First-principles data

Formula  System  Theory  Remark  Principal ¹⁹³Ir hyperfine value (smallest in size) [MHz]  Principal ¹⁹³Ir hyperfine value (middle in size) [MHz]  Principal ¹⁹³Ir hyperfine value (largest in size) [MHz]
baddeleyite-type hafnium oxide  Ir_Hf defect, charge +2, spin 3/2, about C1 symmetry, nucleus: Ir with 6 O at 1.86 to 2.01 Å, part of the defect and with the most spin  HSE  transition-metal guests' couplings missed their lab check; the ground state is unsure; much of the isotropic part may be the PAW potential's error; the PAW potential made test molecules' isotropic parts too large; the orbital term is left out, and may be large; the isotropic part lacks core polarization; in a test radical the isotropic part was over 25% off the all-electron value  -67.7  -71.6  -73.0